Task: estimate the r2SCAN meta-GGA result for hexagonal B6C15Li2N3 (P-62m, #189).
Answer: theoretical E_g 0.00 eV